DFT results

PdIn3 in Cmcm, #63, interstitial H by revTPSS -> change in total magnetization of the cell upon insertion of one H atom 0.00 Bohr magnetons
MgBe4Te5 in Cmc21 by r2SCAN+rVV10 -> E_form -0.54 eV per atom